With B3LYP-D4/C-PCM with no outer waters, we obtain for the neutral complex [Sn(SO4)(H2O)3] in water (distorted seesaw, singlet, ligand bound by 1 sulfuryl O; ligand, in any protonation state: sulfate) a bond length from Sn to the ligand's sulfuryl O of 2.179 Å, a length of the shortest Sn–OH₂ bond of 2.311 Å and a largest Sn–Ow bond distance of 2.519 Å.